Calculated properties

## ordered Sr0.5Ba0.5NbO3 in P4/mmm
MACE-MPA-0 (machine-learned potential) results
minimum optical phonon frequency ω_min at the Γ point (imaginary modes negative): 40.38 cm^-1

## MoNbN2 in P3m1, at 10 GPa
BLYP results
average DOS within approximately ±0.4 eV of the Fermi level: 0.612 states/eV per atom

## RhCu in Cmmm
DFT-r2SCAN results
maximum distance from Cu to its first-shell neighbors: 2.687 angstrom

## As2Te3, 2D slab, -0.75% uniaxial strain along a shortest lattice vector
DFT-PBEsol results
transverse in-plane strain ε_trans: 0.451 %